First-principles data

monoclinic HfO2 [P21/c], Sr on Hf's site next to Zr on Hf's site, charge -1, spin 1/2, about C1 symmetry, nucleus: Hf with 7 O at 2.03 to 2.28 Å, 3.89 Å from the atom with the most spin; HSE06 (remark: the isotropic part lacks core polarization); principal ¹⁷⁷Hf hyperfine value (smallest in size) 4.27 MHz; principal ¹⁷⁷Hf hyperfine value (middle in size) 4.39 MHz; principal ¹⁷⁷Hf hyperfine value (largest in size) 14.3 MHz
HfZrO4 [Pc], Al on Hf's site next to Y on Hf's site, polar orthorhombic phase, Hf and Zr in alternate (001) planes, charge -1, spin 1/2, about C1 symmetry, nucleus: Hf with 7 O at 2.06 to 2.22 Å, 3.63 Å from the atom with the most spin; HSE06 (remark: this charge is never the stable one; the isotropic part lacks core polarization); principal ¹⁷⁷Hf hyperfine value (smallest in size) -7.52 MHz; principal ¹⁷⁷Hf hyperfine value (middle in size) -8.26 MHz; principal ¹⁷⁷Hf hyperfine value (largest in size) -8.46 MHz